First-principles data

* Zr2NbPt in Ama2, orthorhombic: DFT-r2SCAN DOS at the Fermi level (SOC included) 0.75 per eV per atom, E_coh with spin-orbit coupling 6.23 eV/atom